crystal	symmetry	case	functional	remark	result
monoclinic CaGa4	C2/m, No. 12	-	r²SCAN+SOC	doubtful: it includes the strain energy of another functional's geometry	formation energy -0.42 eV per atom
triclinic Al8Co3Cu3	P-1, No. 2	neutral point defect V_Cu (10-fold site), supercell size: 28 atoms	DFT-HSE06	-	density of states within about 0.4 eV of the Fermi level 0.248 states/eV per atom
Ga6Te4SeS	-	neutral Te vacancy (site 4 of 4) in a sheet, 60-atom cell, from the pure elements	SevenNet-0 (machine-learned potential)	-	formation energy 1.47 eV
orthorhombic Lu2S2Te	Immm, No. 71	-	DFT-r2SCAN	-	volume 28.2 Å³ per atom
orthorhombic Ni5Sn3	Cmmm, No. 65	-	DFT-r2SCAN	-	lattice constant a 6.666 Å; lattice constant b 8.173 Å; lattice constant c 4.133 Å; density 9.582 g/cm³; mean distance to the nearest neighbour 2.562 Å; mean distance from Sn to its 12 nearest neighbours 2.761 Å
monoclinic Cl4LiTl	C2/m, No. 12	nanosheet, N = 2 layers	r²SCAN+D3(BJ)	-	mean electron effective mass 0.54 electron masses
hexagonal BiFrZn	P-6m2, No. 187	-	DFT-r2SCAN	-	lattice constant a 4.724 Å; lattice constant c 6.277 Å; density 6.808 g/cm³; mean distance to the nearest neighbour 3.204 Å; shortest distance between two atoms 2.727 Å
trigonal Pt2Se3Te3Ti	P3m1, No. 156	point defect Bi_Te (site 3 of 3), substituted fraction x = 1/12	rVV10	-	density of states within about 0.4 eV of the Fermi level 0.537 states/eV per atom; spin polarisation near the Fermi level 23.45 %; net spin moment of the cell 1.407 μB; largest spin moment on one atom 0.359 μB
CdIn4Sb4S	R3m	(11-20) surface, 4.5 Å film	DFT-r2SCAN	-	ionization potential 5.11 eV
Ga3Mg2Ni	-	(010)-oriented slab, slab thickness of about 8 Å, indexed in the ordered cell, Mg atoms nearest the surface replaced with Cd	DFT-r2SCAN	-	work function 4.19 eV
LaTa2Ru3	P4/mmm	neutral La vacancy, 24-atom cell, from the pure elements	r²SCAN+SOC	doubtful: it includes the strain energy of another functional's geometry	formation energy 2.24 eV
tetragonal Cu4Ge4Ta5	I4/m, No. 87	-	DFT-PBEsol	-	bulk modulus 197 GPa
Ta8AgAu3	P1	-	DFT-r2SCAN	-	density 16.70 g/cm³; mean distance to the nearest neighbour 2.777 Å; lattice constant a 5.517 Å; lattice constant b 6.844 Å; lattice constant c 7.086 Å; mean distance from Au to its 14 nearest neighbours 3.056 Å
NiSnSb	R-3m	In substituting for Sn, 25% In	DFT (LDA)	-	density of states within about 0.4 eV of the Fermi level 0.489 states/eV per atom
hexagonal Ga3Ge2Sc3Zn	P-62m, No. 189	-	r²SCAN+D3(BJ)	-	formation energy -0.63 eV per atom
monoclinic ordered BaMg0.5Zn0.5Ge	C2/m, No. 12	-	rev-vdW-DF2	-	computed band gap 0.00 eV
monoclinic NbTe4Zr	C2/m, No. 12	-	HSE06+D3(BJ)	-	density of states within about 0.2 eV of the Fermi level 0.438 states/eV per atom
monoclinic CoInTi2(100) slab	C2/m, No. 12	12.3-Å-thick slab	r²SCAN+rVV10	-	work function 3.04 eV
TiCuB	Cmcm	(001) surface, 6.0 Å film	DFT-r2SCAN	-	mean distance to the nearest neighbour 2.066 Å; distance between the film's outermost nuclei 4.564 Å; shortest distance between two atoms 1.722 Å
trigonal AlAsSSi	P3m1, No. 156	-	DFT (LDA)	-	computed band gap 1.15 eV
orthorhombic Ir3Pt3Ti2	Pmmm, No. 47	-	DFT-PBEsol	-	density of states within about 0.4 eV of the Fermi level 0.469 states/eV per atom
V4WRu	Cmmm	(100) surface, 6.3 Å film	r²SCAN+SOC	-	work function 4.79 eV
tetragonal Cu3Pd(100) slab	I4/mmm, No. 139	3.7-Å-thick slab	DFT-HSE06	doubtful: the k-mesh, or the interpolation on it, may be too coarse	density of states within about 0.2 eV of the Fermi level 0.362 states/eV per atom
4H hexagonal silver(11-20) slab	-	8.6-Å-thick slab	HSE03	doubtful	density of states within about 0.2 eV of the Fermi level 0.128 states/eV per atom
orthorhombic ordered PbS0.5Se0.5	Fmmm, No. 69	-	DFT-r2SCAN	doubtful	mean electron effective mass 0.16 electron masses
monoclinic ordered In1.5Al0.5NAs	Pm, No. 6	-	DFT-r2SCAN	-	density of states within about 0.4 eV of the Fermi level 0.057 states/eV per atom
tetragonal Au4CuGa3La2	P-4m2, No. 115	point defect Pd_Au (site 3 of 3), 5% Pd substitution	DFT-r2SCAN	-	lattice constant a 4.500 Å; lattice constant c 10.14 Å; mean distance from the doped site to its 5 nearest neighbours 2.501 Å; change in volume per atom -0.113 %
La4AuAg2Ga	R-3m	(10-10) surface, 4.6 Å film	DFT-PBEsol	doubtful	density of states within about 0.2 eV of the Fermi level 1.285 states/eV per atom
Co3AuSn2	-	(10-10) film, about 11 Å thick (on the ordered crystal's own axes), with Bi for the outermost Sn	mBEEF	-	density of states within about 0.2 eV of the Fermi level 0.446 states/eV per atom; spin polarisation near the Fermi level -29.53 %; largest spin moment on one atom 1.829 μB
monoclinic In4N8ScY3	Cm, No. 8	neutral point defect O_i, supercell size: 32 atoms	DFT-HSE06	-	computed widest gap near the Fermi level 2.246 eV; computed gap between filled and empty levels 2.246 eV
BaAuZn2Si	I4mm	(100) surface, 6.6 Å film	DFT-r2SCAN	-	surface energy 0.85 J/m²
tetragonal sodium hexafluorostannate	P4_2/mnm, No. 136	-	DFT (LDA)	-	computed widest gap near the Fermi level 5.016 eV; computed gap between filled and empty levels 5.016 eV